[ωB97M-V//r2SCAN+rVV10] SiMe3Cl adsorbed on bare Si(100), with buckled dimers (p(2×2)), molecularly adsorbed at 0.85 per nm² (remark: the same calculation in r2SCAN+rVV10 missed its lab check; at best metastable, as a reacted form is lower in r2SCAN+rVV10): adsorption energy E_ads (negative = exothermic) = -0.82 eV
[RPA@PBEsol//r2SCAN+rVV10] Hf(NMe2)4 adsorbed on bare TiN(100), coverage 0.86 per nm², intact (remark: not checked against measurements): adsorption energy E_ads (negative = exothermic) = -2.56 eV
[r2SCAN+rVV10] SiH2(NEt2)2 adsorbed on hydroxylated hexagonal La2O3(0001), with 10.0 OH per nm², coverage 0.83 per nm², intact (remark: not checked against measurements; one of several forms of this termination; the surface is metastable, as it has a lower form; a bond of the surface opens): adsorption energy E_ads (negative = exothermic) = -1.45 eV
[rev-vdW-DF2] adsorbed ZrCl4 on bare Ir(111), molecularly adsorbed at 0.98 per nm² (remark: the same calculation in r2SCAN+rVV10 missed its lab check): adsorption energy E_ads (negative = exothermic) = -1.96 eV
[HSE06-D3//r2SCAN+rVV10] SiCl4 adsorbed on a free monolayer of MoS2, with one top S in 16 missing, coverage 0.72 per nm², intact (remark: not checked against measurements): adsorption energy E_ads (negative = exothermic) = -0.68 eV
[RPA@PBEsol//r2SCAN+rVV10] SiCl4 on 4H-SiC(000-1) terminated by one H atom per surface C atom, molecularly adsorbed at 1.02 per nm² (remark: not checked against measurements): adsorption energy E_ads (negative = exothermic) = -0.26 eV
[rev-vdW-DF2] SiH3OC(CH3)(CHC(CH3)(O)) adsorbate on Ni(111) (remark: this method missed its lab check; a lower, chelated state may have been missed; some starts fell apart, so it may be short-lived): E_ads (negative if bound) = -0.81 eV, formation energy relative to CH4(g), H2O(g), SiH4(g) and H2(g) = 4.34 eV
[HSE06-D3//r2SCAN+rVV10] HCHO precursor or reactant on a fluorinated α-Al2O3(0001) surface with 15.3 bridging fluorine atoms per nm², molecularly adsorbed at 0.73 per nm² (remark: not checked against measurements): adsorption energy E_ads (negative = exothermic) = -0.20 eV
[r2SCAN+rVV10] WCl5 on O-precovered Ru(0001) (quarter monolayer, hcp hollows, 2×2 periodicity), molecularly adsorbed at 0.99 per nm² (remark: not checked against measurements): adsorption energy E_ads (negative = exothermic) = -3.75 eV
[RPBE-D3//r2SCAN+rVV10] AsH3 on chlorinated monoclinic HfO2(-111) with 2.3 terminal and 6.9 bridging Cl per nm², molecularly adsorbed at 0.76 per nm² (remark: not checked against measurements): adsorption energy E_ads (negative = exothermic) = -0.24 eV
[rev-vdW-DF2//r2SCAN+rVV10] TiCl4 adsorbed on graphite(0001), molecularly adsorbed at 0.77 per nm² (remark: not checked against measurements): adsorption energy E_ads (negative = exothermic) = -0.43 eV
[optB88-vdW//rev-vdW-DF2] Al(CH3)I2 adsorbed on the Al-terminated Al3Ta(110) surface (remark: the same calculation in rev-vdW-DF2 missed its lab check): E_ads (negative if bound) = -2.17 eV, energy of formation from Al(s), CH4(g), HI(g) and H2(g) = -3.68 eV